MgSiTe3 [P-1] by r²SCAN+rVV10 -> compression modulus 33 GPa
AcFeO3 [Pm-3m] by HSE -> calculated minimum direct band gap 3.84 eV